Calculated properties

cubic antiperovskite Mg3AsN, neutral missing nitrogen atom (v(N)); r2SCAN+rVV10 (remark: unsure); change of the net moment by a vacancy 0.00 μB